Computed values

According to r2SCAN meta-GGA, the H-O pair (H_i–O_i) in hexagonal La2O3 (#164) (charge +1, at a 6-fold site of O, C1 symmetry, local vibrational mode: the 2nd highest of 4, a bend or wag of H across its bond to O) has a kinetic energy distribution (KED) fraction for the H atom in the defect of 0.99 and a tilt of the defect H atom's oscillation direction away from the c-axis of 89 °.
At the HSE06 hybrid DFT level, Ni at a substitutional site (Ni_Si) in diamond cubic Si (#227) (atoms exchanged with reservoirs of the pure elements) (remark: a hybrid suits this metal reservoir poorly; not checked against measurements) shows a charge-state +1 formation energy (E_F at the VB maximum) of 1.86 eV.
At the r2SCAN+rVV10 on rescaled r2SCAN geometries level, Ar trapped at a vacancy of Si in TiSi (#62) (Ar adjacent to 5 Ti and 2 Si, E_f(vacancy) included, reference states: Ar gas for the solute, pure Si for the removed atom) (remark: not checked against measurements) shows a dissolution energy neglecting zero-point vibrations of 7.14 eV and an E_sol incl. r2SCAN ZPE of 7.18 eV.
According to HISS, substitutional F on the O site in amorphous Ga-Zn-O (Ga:Zn = 2:1) (remark: a learned potential made the glass; not checked against measurements) has a SD over sites of the energy of incorporation from ½F2 into an existing oxygen vacancy (charge 0 before, +1 after, Fermi level at the conduction band edge) of 0.42 eV and a SD over sites of the energy of incorporation from ½F2 into an existing oxygen vacancy (charge +2 before, +1 after, Fermi level at the conduction band edge) of 0.49 eV.